compound; space group; method; formation energy [eV/atom]
ZrHfAlC; P-3m1, trigonal; r2SCAN+D3(BJ)-ATM; -0.79